DFT results

MoNi4Ru in Cmcm / r²SCAN / nearest neighbours (Ni–Ni) 2.33 Å / nearest neighbours (Mo–Ru) 2.49 Å
Cs3La(AsO4)2 in P-3m1 / r²SCAN / mean electron mass 0.49 electron masses
FrHgCl2 in I4mm / r²SCAN+rVV10 shifted to the HSE06 gap / calculated onset above band gap 0.02 eV / onset of direct absorption at 10 per μm 2.12 eV / direct absorption at 589 nm 9.9 per μm / efficiency of an ideal solar cell 0.5 μm thick by direct absorption 29.2 %
HgGeAsBr in P3m1 / r²SCAN+rVV10 shifted to the HSE06 gap / refractive index at 589 nm (across c) 3.48 / refractive index at 589 nm (along c) 3.73
La2Rh5As2 in P4/mmm / r²SCAN / energy of formation -0.8 eV per atom
TiTa2Se6 in C2/m / HSE06 / calculated band gap 0.0 eV
MnP-type ZrTe / r²SCAN / bulk modulus 91 GPa
Ba2PbPuO6 in Fm-3m / r²SCAN / volume 16 Å³ per atom